At the DFT (PBEsol) level, the (11-20) surface of Pb3Cd2S3Te2 (space group R3m) (6.3 Å film) shows a mean distance to the nearest neighbour of 2.689 Å, a distance between the film's outermost nuclei of 4.580 Å and a shortest distance between two atoms of 2.419 Å.